## MoRh2 (Cmcm), neutral Mo vacancy, 36-atom cell
DFT-r2SCAN results
density of states within about 0.4 eV of the Fermi energy: 0.878 states/eV per atom